DFT results

Task: estimate the LAK on r²SCAN geometries result for an In atom (bonded to 6 O; 3.57 Å from the defect) at interstitial H (charge -1; as H on metal; nearest metals Zn at 1.7 Å, Zn at 1.7 Å, In at 2.5 Å, Ga at 3.0 Å and Zn at 3.2 Å) in amorphous 2:1:1 indium-gallium-zinc oxide (remark: such values missed their lab check, which had only other elements; a learned potential made the glass; usually not the lowest form at this charge).
Answer: quadrupole coupling constant C_Q of ¹¹⁵In 126 MHz

Q: What does r²SCAN ΔSCF on r²SCAN+rVV10 geometries give for a Si atom (bonded to H and 3 Cl, and to N of the surface) of intact adsorbed SiHCl3 on a-Si$_{3}$N$_{4}$ with 4.3 NH$_{2}$ sites and 4.3 NH sites per nm² of surface (coverage = 0.86/nm2) (remark: its lab check passed, but had no case like this; one small patch, and a learned potential made the glass; the surface is metastable, as it has a lower form)?
A: The Si 2p3/2 XPS binding energy referred to the vacuum level of the surface before adsorption and calibrated to a single measured peak is 106.87 eV, the silicon 2p3/2 core-electron binding energy shift (ΔCEBE) from the same level in the substrate is 1.64 eV, the initial-state Si 2p3/2 chemical shift referenced to the substrate signal is 1.52 eV and the final-state contribution to the Si 2p3/2 core-level shift relative to the substrate peak is 0.12 eV.

Task: estimate the transition-state theory on HSE06-D3(BJ)//r²SCAN+rVV10 with a ωB97M-V cluster correction result for the etch step (*Si)(*SiH)2SiH + MeOH(g) → (*Si)(*SiH)2Si(OCH3) + H2(g) (MeOH replacing H) on H/Si(110) at a coverage of one H on every top-layer Si atom (1.25 nm² supercell) (remark: r2SCAN+rVV10 missed its lab check on barriers).
Answer: log10 of the reaction rate per free site in s⁻¹ from the gas phase at 1 Torr and 25 °C -22.0, log10 of the reaction rate per free site in s⁻¹ from the gas phase at 1 Torr and 250 °C -11.7, log10 of the reaction rate per free site in s⁻¹ from the gas phase at 1 Torr and 600 °C -6.1, log10 k (k in s⁻¹, reaction from the adsorbed state, 25 °C) -15.1 and log10 k (k in s⁻¹, reaction from the adsorbed state, 250 °C) -3.8

Q: What does PBE0-D3(BJ)//ωB97X-D3(BJ) give for gaseous Ni(CO)3(NCMe) (name: (acetonitrile)tricarbonylnickel) (remark: not checked against measurements)?
A: The VDE (fragmented anion, loosely held together) is 1.74 eV.

Q: What does transition-state theory on rev-vdW-DF2//r²SCAN+rVV10 give for the reaction AlCl3 → AlCl2* + Cl* at a full inhibitor layer of aniline (bound by aniline → C6H6N* + ½ H2; 1.9 per nm²), less one molecule per cell, on Ru (0001), bare (lateral cell area 1.57 nm², under 10 Pa of gas) (remark: not checked against measurements; the product can fall back, so it assumes a further step that takes 1 s; with estimated vibrations)?
A: The log10(r$_{net}$ / s⁻¹) per site at 150 °C, competing reactions neglected is 4.1, the log10(r$_{net}$ / s⁻¹) per site at 250 °C, competing reactions neglected is 3.7 and the log10(r$_{net}$ / s⁻¹) per site at 350 °C, competing reactions neglected is 3.2.

Q: What does DFT (r2SCAN) give for an O atom (bonded to 3 Ga; 3.85 Å from the defect) (the higher in coupling of 2 such) at interstitial H (charge +1; as a hydroxyl; nearest metals Ga at 2.4 Å, Ga at 2.6 Å, In at 2.7 Å, Ga at 2.9 Å and Ga at 3.6 Å) in amorphous In-Ga oxide (In:Ga = 1:5) (remark: such values missed their lab check; a learned potential made the glass)?
A: The ¹⁷O quadrupole coupling constant (C_Q) is 6.21 MHz and the EFG tensor asymmetry is 0.14.

Q: What does transition-state theory on rev-vdW-DF2//r²SCAN+rVV10 give for the reaction HfCl4 → HfCl3* + Cl* at a full inhibitor layer of butyltrihydroxysilane (bound by Si(nBu)(OH)3 → SiC4H11O3* + ½ H2; 5.4 per nm²), less one molecule per cell, on W (110), bare (lateral cell area 1.48 nm², under 10 Pa of gas) (remark: not checked against measurements; from a constrained structure, not a true saddle; the final products' energy is unknown; the inhibitors move aside, over an unknown barrier; the reference layer relaxed to a lower form; the top may be a constrained point on the way into the layer; with estimated vibrations)?
A: The log10(r$_{net}$ / s⁻¹) per site at 150 °C, competing reactions neglected is -25.0, the log10(r$_{net}$ / s⁻¹) per site at 250 °C, competing reactions neglected is -20.4 and the log10(r$_{net}$ / s⁻¹) per site at 350 °C, competing reactions neglected is -17.3.

Q: What does rev-vdW-DF2//r²SCAN+rVV10 give for the reaction [C5H7O2]* + HfCp2Cl2 → Cl* + [C5H7O2]Hf(C5H5)2Cl* (HfCp2Cl2 = dichlorobis(cyclopentadienyl)hafnium) at a full inhibitor layer of acetylacetone (enol) (bound by Hacac + OH* → C5H7O2* + H2O; 3.3 per nm²) on non-crystalline HfO$_{2}$ with 6.7 surface OH groups per square nanometer (1.19 nm² surface unit cell) (remark: not checked against measurements; one patch of a glass that a learned potential made)?
A: The reaction energy with the products still adsorbed, referenced to the separated reactants is 0.13 eV.

Q: What does harmonic transition-state theory on rev-vdW-DF2 give for the reaction Ti(CH3CH(CH3)O)4(NH2)* → Ti(CH3CH(CH3)OH)(CH3CH(CH3)O)3(NH)* on N/Ti-terminated TiN(100) (remark: this method missed its lab check on barriers)?
A: The decadic logarithm of the forward rate coefficient in s⁻¹ at 200 °C is -2.5, the decadic logarithm of the forward rate coefficient in s⁻¹ at 300 °C is 0.3, the decadic logarithm of the forward rate coefficient in s⁻¹ at 400 °C is 2.2 and the log10(k$_{rev}$/s⁻¹) at 300 °C is 11.0.

Q: What does PBE0-D3(BJ) give for gaseous Mo(CO)5?
A: The dipole moment of the molecule, μ is 2.69 D, the ε$_{HOMO}$ is -7.00 eV, the calculated HOMO–LUMO gap is 3.77 eV, the zero-point vibrational energy (ZPVE) is 109.0 kJ mol⁻¹, the standard molar entropy at 298 K is 441 J/(mol K) and the wavenumber of the strongest IR-active mode in the harmonic approximation is 2081 1/cm.

Task: estimate the rev-vdW-DF2//r²SCAN+rVV10 result for Hf(OMe)4 adsorbed on hydroxylated α-Al2O3(0001), with 15.3 bridging OH per nm² (molecular adsorption, coverage 0.73 nm⁻²) (remark: not checked against measurements; counts from the monomer, though the vapour can be largely dimers).
Answer: E$_{ads}$ (negative for stable adsorption) -1.57 eV

Q: What does rev-vdW-DF2 give for SiClI adsorbed on Si-terminated CoSi2(111)?
A: The shortest interfacial Si–Co bond, adsorbate Si to surface Co is 2.22 Å, the shortest Si(adsorbate)–Si(surface) bond length is 2.38 Å, the Cl–Si bond length in the adsorbate is 2.09 Å and the Si–I bond length in the adsorbate is 2.49 Å.

Q: What does LC-ωPBE-D3(BJ)/SMD//B3LYP-D4 give for the aqueous cleavage of the Si-O bond of Si(OH)2-O in the ring Si(OH)2O(SiH2O)4 (a cluster model of SiO2) by H3PO4 (3 further explicit waters, etchant at 1 mol/L, associative path) (remark: this method missed its lab check; in ωB97M-V/SMD it lies below a neighboring minimum, so is no barrier from that side)?
A: The ΔG‡(TS1) vs. separated reactants (Si–O formation, 25 °C) is 46.6 kJ mol⁻¹.

Q: What does DFT (r2SCAN) give for S at the Σ9 (221)[1$\bar{1}$0] symmetric tilt grain boundary in fcc Cu (substituted for Cu, areal solute concentration 2.61 atoms/nm²)?
A: The nearest-neighbor S-Cu distance (shortest) is 2.36 Å, the net Bader charge of the S solute atom is -0.79 e and the expansion normal to the boundary relative to the clean boundary is 0.04 Å.

Q: What does rev-vdW-DF2 give for solid C3H6F5NOSi (SMILES C[N+]1(C)O[Si-]1(F)(F)C(F)(F)F) (molecular solid crystallizing in Pnma with 4 formula units in the primitive cell)?
A: The shortest O···N contact between neighbouring molecules is 3.18 Å.

Q: What does r²SCAN+rVV10 give for Sr-doped m-HfO$_{2}$ (P21/c), 3.12 cat% Sr, with 1.56% compensating O vacancies (film constrained in plane to the (001) net of the polar phase, biaxially strained by +1%, own lowest-energy orientation, alloy modeled by one Hf$_{31}$SrO$_{63}$ SQS)?
A: The average Bader charge per Sr atom is 1.59 e, the average Bader charge per Hf atom is 2.72 e and the average Bader charge per O atom is -1.36 e.

Q: What does B3LYP-D4/C-PCM give for the aqueous cleavage of the Si-H bond of SiH(SiH3)2-H (a cluster model of silicon) by F⁻ with NH4⁺ (reactants plus 3 explicit H2O, preformed etchant complex conc. 1 M, associative mechanism) (remark: this method missed its lab check)?
A: The free-energy increase ΔG at 25 °C between the two states identified by ωB97M-V as setting the barrier is 113.2 kJ mol⁻¹.

Q: What does harmonic transition-state theory on optB88-vdW//rev-vdW-DF2 give for the surface reaction AlI$_{2}$_ads → AlI_ads + I_ads on CoAl(110), Al/Co termination (remark: the same calculation in rev-vdW-DF2 missed its lab check on barriers)?
A: The log10 of the reverse rate constant in s⁻¹ at 300 °C, per site at unit coverages is 9.8.

Task: estimate the harmonic transition-state theory on optB88-vdW//rev-vdW-DF2 result for I loss from MoO$_{2}$I* to give MoO$_{2}$* and I* on the Si-terminated (10$\bar{1}$1) facet of hexagonal-phase MoSi$_{2}$ (remark: the same calculation in rev-vdW-DF2 missed its lab check on barriers; the barrier may be too low, as DFT didn't follow the whole path).
Answer: decadic logarithm of the forward rate coefficient in s⁻¹ at 200 °C 4.0, decadic logarithm of the forward rate coefficient in s⁻¹ at 300 °C 5.4 and decadic logarithm of the forward rate coefficient in s⁻¹ at 400 °C 6.5

Task: estimate the DFT (r2SCAN) result for O impurity on an interstitial site at the 35.4° Σ27 (1 $\bar{4}$ 1)/($\bar{1}$1 $\bar{4}$ 5) asymmetric boundary in bcc Mo (position 8 in the MLIP stability order of 87 sites (most stable = 1), coverage of 0.79 solute atoms per nm²).
Answer: nearest-neighbor O-Mo distance (shortest) 2.06 Å, net Bader charge of the O solute atom -1.26 e and volume of the O solute's Voronoi cell 11.8 Å^3

Task: estimate the DFT (r2SCAN) result for a Ga atom (bonded to 4 O; 3.92 Å from the defect) at an O vacancy (charge +2; the missing O was bonded to 2 In and 1 Zn; nearest metals In at 2.2 Å, Ga at 2.4 Å, Zn at 2.7 Å, Ga at 3.0 Å and In at 3.0 Å) in am-InGaZnO$_{4}$ (remark: not checked against measurements; a learned potential made the glass; without the cell's charged background, about 0.2 eV higher per unit of positive charge; with the core hole its sign may differ).
Answer: Ga 1s binding energy shift in the initial-state approximation, relative to the Ga mean in the pristine film -0.03 eV and initial-state Ga 1s core-level shift (CLS) from the same atom's binding energy in the pristine structure -0.35 eV

Task: estimate the ωB97M-V//ωB97X-D3(BJ) result for the gas-phase dissociation SiMe3(NCO)⁻ → SiMe2(NCO)⁻ + CH3 (remark: not checked against measurements; the ion is at best metastable; a dipole-bound anion wouldn't show in this basis).
Answer: energy of dissociation at 0 K 1.82 eV

Q: What does r²SCAN with semicore states give for an O atom (bonded to 2 In and 2 Zn at 1.88 to 2.22 Å) in amorphous 3:1:2 indium-gallium-zinc oxide (quenched, defect-free, sample ID 2) (remark: such values missed their lab check; a learned potential made the glass)?
A: The ¹⁷O quadrupole coupling constant (C_Q) is -3.24 MHz.

Q: What does ωB97M-V//ωB97X-D3(BJ) give for gaseous Ir(N2)⁺ (triplet, cation of: (dinitrogen)iridium) (remark: the singlet is spin-contaminated, so the true gap is probably about twice this)?
A: The relative electronic energy of the singlet (triplet = 0) is 0.24 eV.

Q: What does r²SCAN on r²SCAN+rVV10 geometries give for a C atom (bonded to 3 C and Ru; C-C 1.43 to 1.49 Å, C-Ru 2.21 Å) of intact adsorbed Ru(EtCp)2 on bare (111)-oriented rhodium surface (coverage = 1.01/nm2) (remark: partly dissociated, with a bond stretched by over 18%)?
A: The ground-state Bader charge of C is -0.08 e, the final-state Bader charge of C, including the core-hole charge is -1.19 e and the Bader electrons gained by the adsorbate upon core-hole creation (overestimates the charge transfer) is 0.82.

Task: estimate the HSE06 ΔSCF on r²SCAN geometries result for a nitrogen interstitial in wurtzite aluminum nitride (charge -3, atom: N with 5 Al at 1.78 to 2.03 Å, part of the defect) (remark: such values missed their lab check).
Answer: binding-energy shift of the N 1s photoemission peak from its position in the defect-free material -3.74 eV

Q: What does ωB97M-V//ωB97X-D3(BJ) give for gaseous SiH3SiH2SiH2 (remark: not checked against measurements)?
A: The adiabatic ionisation energy is 6.75 eV.

Q: What does r²SCAN-D4//ωB97X-D3(BJ) give for the gas-phase dissociation HfF2(OH)2 → HfF(OH)2 + F (remark: not checked against measurements)?
A: The BDE(0 K) is 6.90 eV.

Q: What does scalar-relativistic r²SCAN give for an isolated pair of neutral Ca and I atoms (lowest electronic state found, spin-unrestricted)?
A: The ⟨S²⟩ at 0.6 Å is 0.76, the ⟨S²⟩ at 0.7 Å is 0.76, the ⟨S²⟩ at 0.8 Å is 0.75, the ⟨S²⟩ at 0.9 Å is 0.75, the ⟨S²⟩ at 1 Å is 0.75 and the ⟨S²⟩ at 1.1 Å is 3.76.

Task: estimate the r²SCAN + Kubo-Greenwood on PBEsol geometries result for Al randomly substituted for Hf in cubic HfN (hafnium nitride) (space group Fm$\bar{3}$m, no. 225) (concentration 12% on the hafnium sublattice, 5.8 per 100 sites overall, frozen ions, orientationally averaged) (remark: not checked against measurements).
Answer: ρ$_{0}$ 26.8 μΩ-cm and residual resistivity per unit defect concentration 4.6 μΩ cm per % of sites

Task: estimate the rev-vdW-DF2 result for the reaction AlCpCl2* → AlCl2* + (Cp)* on Al/Rh-terminated RhAl(110).
Answer: r(Al···C) of the scissile bond in the transition structure 2.90 Å, ν$_{imag}$ of the transition state (magnitude, slab frozen) 30 1/cm, q$_{Bader}$(ads) at the TS -0.28 e and zero-point energy correction to the forward activation energy -0.02 eV

Q: What does DFT (LDA) give for rutile TiO2 with 1 Zn for Ti and 1 O vacancy in 8 formula units (lowest arrangement found, stress-free, space group Cm, the ideal rutile cell's axes a ≤ b, single domain at 0 K and fixed strain) (remark: the same calculation in r2SCAN+rVV10 missed its lab check; the cell is polar, so this may be a frozen ferroelectric's response; undoped rutile TiO2 comes out much too soft)?
A: The mean zero-frequency dielectric permittivity ε(0) is 63.9, the ε$_{a}$(0) is 57.6, the total (electronic + ionic) dielectric constant along b is 57.6 and the static permittivity ε$_{c}$ is 76.6.